Simulation summary

| Formula | System | Theory | Remark | Ionization potential [eV] |
|---|---|---|---|---|
| Ga1 In1 S2 | two-dimensional crystal, using the InGaSe2 cell parameters | PBE | - | 6.09 |
| Bi2Te2Se | sheet, +2% biaxial strain in its plane | PBE | - | 5.57 |
| Ge1 Sb2 Se4 | two-dimensional crystal, +2% in-plane uniaxial strain perpendicular to the shortest lattice vector | r²SCAN | doubtful | 4.98 |
| ZrSSe | sheet | PBEsol | doubtful | 5.80 |
| Bi1 Ge1 S4 Sb1 | two-dimensional crystal, +1% in-plane biaxial strain | HSE06@PBE | doubtful | 6.05 |
| Bi1 Cl4 Li1 | two-dimensional crystal | HSE06 | - | 8.09 |
| HgZnBr4 | sheet | PBE | - | 6.82 |
| PtPdSe2S2 | sheet | PBEsol+SOC | doubtful | 5.69 |